Computed values

Crystal	System	Method	Remark	Result
gas-phase DI process e⁻ + MnH(CO)4 → 2e⁻ + MnH(CO)3⁺ + CO	-	B2GP-PLYP-D3(BJ)//ωB97X-D3(BJ)	not checked against measurements; a ground state's spin is unsure	thermodynamic energy threshold E_thr at 0 K 9.56 eV
intermediate in the aqueous cleavage of the Ga-As bond of Ga(OH)2(H2O)-AsH2 (a cluster model of GaAs) by acid hydrolysis with H3O⁺	4 further explicit waters, etchant at 1 mol/L, hydrolysis; at this point: with the bond whole and no new group other than water on the metal	B3LYP-D4/C-PCM	-	d(Ga–As) for the bond to the leaving group 2.724 Å